DFT results

[DFT (r2SCAN)] InAl4As4Sb [R3m], +1% biaxial strain in the (0001) plane: effective mass of electrons = 0.10 m_0
[DFT (r2SCAN)] rhombohedral Ru-Ir-Ni compound Ru3Ir2Ni2 [R-3m], +1% biaxial strain in the (10-10) plane: average DOS within approximately ±0.2 eV of the Fermi level = 1.237 states/eV per atom, E_strained − E_unstrained = 4.874 meV/atom, average in-plane stress (tensile positive) = 5.834 GPa
[DFT (PBEsol)] orthorhombic BeCd3SeTe3 [Amm2]: harmonic mean of the directional hole effective masses = 0.195 m_0, arithmetic mean of the Voigt and Reuss shear moduli = 17.91 GPa, aggregate Young's modulus Y (VRH) = 47.73 GPa, Poisson's ratio (Voigt–Reuss–Hill average) = 0.332, vL (polycrystal) = 3.538 km/s
[B1WC] BeMn3Te4 [P-4m2], +2.25% uniaxial strain along [110]: net spin moment = 0.00 μ_B/atom
[ωB97X] quartz-type germanium dioxide, +1.5% uniaxial strain along [1-100], other dimensions held: computed min. direct gap = 10.60 eV; vs lab value: unstrained GeO2 (hexagonal, quartz type, P3121): band gap 6.6 eV
[DFT (r2SCAN)] triclinic Al3InP4S12Se4 [P1], on the lattice of Al3GaP4S12Se4: harmonic mean of the directional hole effective masses = 0.925 m_0, median optical excitation energy = 6.309 eV
[rVV10] cubic CoRu2Sb (cobalt ruthenium antimonide) [Fm-3m], +1% biaxial strain in the (111) plane: computed VBM–CBM gap = 0.00 eV
[r2SCAN+D3(BJ)] rhombohedral PTeYZn [R-3m]: lattice constant a = 4.105 angstrom, c-axis lattice parameter = 41.13 angstrom, mass per unit volume = 5.193 g/cm^3, mean NN distance = 2.699 angstrom
[DFT (r2SCAN)] triclinic As2In7N3Sb2 [P1], at 1.5 GPa: volume strain εV = -1.915 %
[MACE-MPA-0 (machine-learned potential)] Ca2HgO3 [P-3m1] (remark: doubtful: the cell is unstable against strain in DFT): C11 = 165.1 GPa, C12 = 93.43 GPa, C13 = 73.47 GPa, C33 = 180.5 GPa, C44 = -39.75 GPa
[DFT (PBEsol)] monoclinic Ba-Zn-Pb compound Ba2Zn2Pb [C2/c]: average volume per atom = 30.1 Å³/atom
[DFT (PBEsol)] tetragonal Ca6O2SiSn [P4/mmm]: C44 = 53.03 GPa, Poisson's ratio (Voigt–Reuss–Hill average) = 0.178, vL (polycrystal) = 6.290 km/s, transverse wave speed cT in a polycrystalline solid = 3.936 km/s, Debye temperature from elastic constants = 467.4 K
[hybrid DFT (HSE06)] rhombohedral Cd3HgZn4Se8 (cadmium mercury zinc selenide) [R3m], at 3 GPa: computed VBM–CBM gap = 1.22 eV
[SOGGA] hexagonal dihafnium sulfide [P6_3/mmc], +2.25% shear strain between [0001] and [11-20] (remark: doubtful): average DOS within approximately ±0.2 eV of the Fermi level = 0.445 states/eV per atom
[MACE-MPA-0 (machine-learned potential)] Ru4CuAl5 [P4/mmm] (remark: without LO-TO splitting): highest-frequency Γ mode without LO–TO splitting = 326 cm^-1
[DFT (LDA)] hexagonal ScTiPbN (scandium titanium lead nitride) [P-6m2] (remark: doubtful: it includes the strain energy of another functional's geometry): formation energy from the elements = -1.37 eV/atom
[DFT (PBEsol)] tetragonal Mg-Hf-Bi compound MgHfBi [P4/nmm]: average volume per atom = 23.4 Å³/atom
[HSEsol] C24H14N2O2Se2 [P21/c] (remark: doubtful): effective mass of electrons = 4.36 m_0
[PET-OMat-S (machine-learned potential)] rhombohedral Mo2Sb3 (molybdenum antimonide) [R-3c]: average volume per atom = 23.0 Å³/atom
[DFT (PBEsol)] rhombohedral Hg2STe4Zn3 [R3m], on the lattice of Cd3Hg2STe4: computed VBM–CBM gap = 0.00 eV
[hybrid DFT (HSE06)] hexagonal Zr6GaP2 (zirconium gallium phosphide) [P-62m], +1.5% biaxial strain in the (0001) plane: computed VBM–CBM gap = 0.00 eV
[DFT (r2SCAN)] sigma-phase AlTa2, -1.2% biaxial strain in the (001) plane: average volume per atom = 16.7 Å³/atom
[r2SCAN+rVV10] rhombohedral NS3Sn [R-3], -2.4% uniaxial strain along [11-20]: average DOS within approximately ±0.2 eV of the Fermi level = 0.219 states/eV per atom, E_strained − E_unstrained = 0.709 meV/atom, stress along the uniaxial loading direction (positive for tension) = -0.506 GPa
[DFT (LDA)] monoclinic Y-Fe-In compound YFeIn [C2/m]: net spin moment = 0.14 μ_B/atom
[sX-LDA] orthorhombic Li2ScInS4 (lithium scandium indium sulfide) [P222_1]: computed VBM–CBM gap = 3.35 eV
[DFT (r2SCAN)] orthorhombic Ba2Cu3P3 (barium copper phosphide) [Immm]: average volume per atom = 20.1 Å³/atom
[DFT (r2SCAN)] rhombohedral Ti2InN (titanium indium nitride) [R3m]: average volume per atom = 14.4 Å³/atom
[DFT (PBEsol)] rhombohedral CoIn2TiO6 (cobalt indium titanium oxide) [R3], +1.5% biaxial strain in the (0001) plane: net spin moment = 0.30 μ_B/atom
[PBEsol+DMFT] Na3NiO2 [P42/mnm]: maximum PM-phase persistent d-shell moment = 1.043 μ_B, max. instantaneous d moment = 1.197 μ_B
[DFT (r2SCAN)] trigonal CuPbF6 (copper lead fluoride) [P3]: average DOS within approximately ±0.4 eV of the Fermi level = 0.235 states/eV per atom, spin polarization near the Fermi level = -66.09 %, largest on-site spin moment = 0.979 μ_B, E − E(R-3 ordering) = 20.03 meV/atom
[TM] rhombohedral LaNiO3, +2.4% uniaxial strain along [1-100] (remark: doubtful: the differences between the cells may be largely numerical noise or rounding): average DOS within approximately ±0.2 eV of the Fermi level = 0.307 states/eV per atom
[DFT (PBEsol)] rhombohedral NaLi2Rh3S6 (sodium lithium rhodium sulfide) [R-3]: formation energy from the elements = -0.85 eV/atom